Al9 Cu4 Pt2 [No. 146], gold substitutional on platinum (site 2 of 2), substituted fraction x = 1/4 / PET-MAD-S 1.6 (machine-learned potential) / ΔE_sub 2.16 eV
Al1 Ca1 Mg1 [No. 189], germanium substitutional on aluminum (next to 6 Ca and 3 Mg), substituted fraction x = 1/9 / HSE / ΔE_sub -1.34 eV
Sr2ScRuO6 [R-3], F substituting for O, 1 in 18 / r2SCAN+rVV10 (remark: not the ground state; doubtful: it includes the strain energy of another functional's geometry) / ΔE_sub -1.26 eV
Au1 C1 Ti3 [No. 221], boron substitutional on carbon, substituted fraction x = 1/8 / GGA-PBEsol / ΔE_sub 1.53 eV
ordered Cd0.4Zn0.6O [No. 166], manganese substitutional on zinc (site 1 of 2), substituted fraction x = 1/12 / GGA-PBEsol / ΔE_sub 0.04 eV
Nb1 S5 Te3 W3 [No. 156], phosphorus substitutional on sulfur (site 3 of 5), substituted fraction x = 1/15 / vdW-DF2 / ΔE_sub 1.19 eV
Br4 Cd1 Na2 [No. 65], rubidium substitutional on sodium, substituted fraction x = 1/8 / DFT-LDA / ΔE_sub 0.02 eV
wurtzite zinc telluride, tin substitutional on zinc, substituted fraction x = 1/18 / r²SCAN / ΔE_sub 1.89 eV
L12 TiPt3, zinc substitutional on titanium, substituted fraction x = 1/8 / r²SCAN (remark: doubtful) / ΔE_sub 1.11 eV
Ba2SrCl6 [P-62m], I substituting for Cl (12-fold site), 1 in 36 / HSE / ΔE_sub 1.64 eV
Si (silicon) [No. 206], rhodium at a substitutional site, substituted fraction x = 1/64 / r2SCAN+rVV10 (remark: doubtful) / ΔE_sub -0.31 eV
Sc1 Se2, titanium substitutional on scandium in a sheet, substituted fraction x = 1/12 / r2SCAN+D3(BJ) (remark: doubtful: it includes the strain energy of another functional's geometry) / ΔE_sub 1.65 eV
ordered SrSe0.8Te0.2 [No. 87], arsenic substitutional on selenium, substituted fraction x = 1/16 / GGA-PBEsol / ΔE_sub 3.01 eV
La2Pt3Ga4Al [P-4m2], Ba substituting for La, 1 in 8 / r²SCAN / ΔE_sub 1.23 eV
Co1 Fe1 [No. 221], rhodium substitutional on iron, substituted fraction x = 1/16 / SevenNet-l3i5 (machine-learned potential) / ΔE_sub 0.24 eV
S1 Se4 Te1 Zr3 [No. 156], arsenic substitutional on sulfur, substituted fraction x = 1/4 / rVV10 / ΔE_sub 2.12 eV